Computed values

- LaFe2Ge (P63/mmc): HSE06 hybrid DFT (remark: doubtful: the cell isn't fully relaxed) magnetic moment 1.29 μB per atom